formula, system, functional, remark, result
monoclinic-phase (001) HfO2 on top of a-SiO2, O atom (bonded to 2 Si at 1.57 to 1.76 Å with an angle of 133°; 2.3 Å from the defect's centre; 5.0 Å into the amorphous SiO2 from the interface) at interstitial H (charge -1; 4.7 Å into the amorphous SiO2 from the interface) in a stack, HSE06 ΔSCF, atoms' shifts narrowly missed their lab check; one small model of the interface; includes this model's interface dipole, O 1s core-level shift relative to the mean binding energy inside the defect-free monoclinic HfO2 -0.97 eV
OH-terminated α-cristobalite SiO2(101) with 4.9 single Si-OH groups per nm², "band of the O-C stretch of CH3 bonded to O (mixed with the Hf-O stretch of O bonded to C and Hf; the higher in wavenumber of 2 such; one mode per cell) at the reacting site after the step O-Hf(OMe)3* + H2S → O-Hf(OMe)2(SH)* + MeOH (earlier: Hf(OMe)4 monomer binds at O-H and loses OMe as MeOH), cell area 1.6 nm²", PBEsol, the product may have lower forms, average length of the stretching bonds 1.393 Å
chd adsorbed on Ru(0001) precovered with 0.6 cymene per nm², "1.59 nm² cell, chd: 1,3-cyclohexadiene, cymene: p-cymene", RPBE//rev-vdW-DF2, the same calculation in rev-vdW-DF2 missed its lab check on clean surfaces, adsorption energy (negative values indicate binding) -0.35 eV
Ta at the (114)[1-10] Σ9 STGB of bcc W, "on W sites, solute coverage 2.35 atoms/nm²", PBEsol with spin–orbit coupling + Landauer transport, the same calculation in r2SCAN missed its lab check on pure metals' clean boundaries; may not be converged, excess specific resistance relative to the clean boundary -0.060 fΩ m²; specific resistance 1.54 fΩ m²; average probability of electron reflection 55.4 %; Landauer conductance per unit cross-sectional area 0.3603 ×10¹⁵ S/m²